Ni4PdCo [C2/m], +3% uniaxial deformation along [100] by HSE06 (remark: doubtful: the cells may be in different spin or electronic states, so their differences needn't come from the stated change) => net magnetization 1.0 μB/atom
rutile magnesium fluoride [P4_2/mnm], (110)-plane biaxial strain: +3% by r2SCAN => unit cell dimension a 4.667 Å, length of lattice vector c 3.138 Å, ρ 3.030 g/cm³, nearest-neighbor distance averaged over all atoms 2.003 Å, minimum first-shell distance around F 1.969 Å, distance from F to its farthest first-shell neighbor 2.049 Å [measured: unstrained MgF2 (sellaite, P42/mnm): density 3.148 g/cm³; unstrained MgF2 (tP6, P42/mnm): a = 4.62 Å]
Ga3AlMg4Ba4 [I4mm] by vdW-DF-C09 (remark: doubtful: it includes the strain energy of another functional's geometry) => ΔEf -0.3 eV/atom
Al3Co6Y2B [P-6m2], -1% uniaxial deformation along [0001] by HSE06 (remark: doubtful) => atomic volume 15 A^3/atom